Simulation summary

Pd3Bi2S2 (space group #166) by r²SCAN → magnetic moment per atom 0.0 μ_B/atom
CaFe3C (space group #221) by r²SCAN → magnetic moment per atom 0.0 μ_B/atom
DyCuAs2 (space group #129) by GGA-PBE (remark: 4f moments left out) → magnetic moment per atom 0.0 μ_B/atom
La2Rh2Te (space group P63/mmc) by r²SCAN → magnetic moment per atom 0.0 μ_B/atom